Calculated properties

r2SCAN with HSE06 band edges run on argutite (germanium oxide), Si-for-O substitution (remark: an unsure finite-size correction; such peaks were too low in GaN) finished: peak emission energy E_em for electron capture at charge +6 (if radiative) = 1.22 eV